| Crystal | Space group | Theory | Result |
|---|---|---|---|
| Ag2Au4Sn3 | C2/m | r²SCAN | imaginary part of the dielectric constant due to interband transitions at 3 eV 10; imaginary part of the dielectric constant due to interband transitions at 5 eV 4.4 |
| Ba₃RhIn₂ | No. 15 | r²SCAN | shortest Rh–In distance 2.64 angstrom; shortest Ba–Rh distance 2.91 angstrom |